## Cl dopant at the O site of amorphous In-Zn-O with cation ratio In:Zn = 1:3, at an O site originally bonded to In at 2.08 Å, In at 2.11 Å, Zn at 2.15 Å, In at 2.35 Å, Fermi level at the conduction band minimum, against ½Cl2 and ½O2
DD-PBE0 results
remark: a learned potential made the glass; not checked against measurements; one site in one model
defect formation energy E^f[X^q] for q = +1: 1.76 eV
defect formation energy E^f[X^q] for q = -1: 4.24 eV

## orthorhombic Pd-Bi compound Pd3Bi [Pmma, No. 51], r2SCAN structure, axes c < b < a
HSE06 hybrid DFT results
Sharvin conductance per unit area through the (001) plane: 0.468 ×10¹⁵ S/m²
Sharvin conductance per unit area through the (100) plane: 0.376 ×10¹⁵ S/m²
Sharvin conductance per unit area through the (010) plane: 0.332 ×10¹⁵ S/m²
Sharvin conductance per unit area through the (110) plane: 0.345 ×10¹⁵ S/m²
Sharvin conductance per unit area through the (101) plane: 0.460 ×10¹⁵ S/m²
Sharvin conductance per unit area through the (011) plane: 0.407 ×10¹⁵ S/m²

## amorphous InGaZnO4 with 6.9 OH groups/nm², surface O atom (bonded to Ga and 2 Zn; accepting an H bond from O; 2.9 Å below the adsorbate-free surface's top heavy atom) beside intact adsorbed SiMe2(NMe2)2, coverage 0.86 per nm²
r²SCAN+rVV10 results
remark: one small patch, and a learned potential made the glass; the surface is metastable, as it has a lower form; a bond of the surface opens
bonded O–Ga distance: 1.81 Å
O-Zn bond length (min): 1.92 Å
length of the longest oxygen–zinc bond: 1.96 Å
H-bond distance as acceptor, measured to the H on the donor O: 1.70 Å

## amorphous SiO2 with 4.1 OH/nm², MoO2Cl2 adsorbed on a full inhibitor layer of 1,2,4-triazole (bound by triazole + OH* → C2H2N3* + H2O; 3.4 per nm²), less one molecule per cell,, 1.45 nm² cell, gas at 10 Pa
transition-state theory on optB88-vdW//r²SCAN+rVV10 results
remark: not checked against measurements; one patch of a glass that a learned potential made; the slab has a lower form; with estimated vibrations
log10(equilibrium coverage) of the molecularly adsorbed species at 400 °C, as a fraction of sites and with reactions neglected: -5.3

## hexagonal Y-Rh-Sn compound YRhSn [P-62m, No. 189], r2SCAN structure
HSE06 hybrid DFT results
Sharvin conductance per unit area through the (0001) plane: 0.445 ×10¹⁵ S/m²
Sharvin conductance per unit area through the (10-10) plane: 0.293 ×10¹⁵ S/m²
Sharvin conductance per unit area through the (11-20) plane: 0.297 ×10¹⁵ S/m²
Sharvin conductance per unit area through the (10-11) plane: 0.418 ×10¹⁵ S/m²

## amorphous indium gallium zinc oxide with an atomic ratio of In:Ga:Zn = 5:1:6, O atom (bonded to 1 In and 3 Zn; 3.76 Å from the defect) at interstitial H (charge -1; as a hydroxyl; nearest metals Zn at 2.3 Å, In at 2.6 Å, In at 2.8 Å, Zn at 2.9 Å and In at 2.9 Å)
r2SCAN meta-GGA results
remark: such values missed their lab check; a learned potential made the glass; it may ionize in a larger cell; metals trap two of the electrons, and in HSE06 such forms are almost never as stable as charge +1
¹⁷O quadrupolar coupling constant C_Q: 1.67 MHz
η_Q: 0.66

## Zn at the Ru/TiN coincidence phase boundary, (0001) plane of Ru against the N-terminated (111) plane of TiN, substituting on the most open Ru site, one solute atom per 1.01 nm², matched at 16:13 surface cells, rotated by 13.9°, TiN strained by 0.3% and 0.3%
r2SCAN meta-GGA results
remark: not checked against measurements; an idealized interface, with no sites tried inside the TiN
E_seg relative to a substitutional site in bulk Ru (negative if bound): -0.34 eV

## amorphous indium gallium zinc oxide with an atomic ratio of In:Ga:Zn = 10:1:1, O atom (bonded to 4 In; 3.20 Å from the defect) at an O vacancy holding one H (charge +1; as H on metal; the missing O was bonded to 4 In; nearest metals In at 2.2 Å, In at 2.2 Å, In at 2.3 Å, In at 2.3 Å and In at 3.4 Å)
r2SCAN meta-GGA results
remark: not checked against measurements; a learned potential made the glass; without the cell's charged background, about 0.2 eV higher per unit of positive charge; with the core hole its sign may differ
O 1s binding energy shift in the initial-state approximation, relative to the O mean in the pristine film: 0.40 eV
defect-induced initial-state shift in the O 1s binding energy of the same atom: 0.12 eV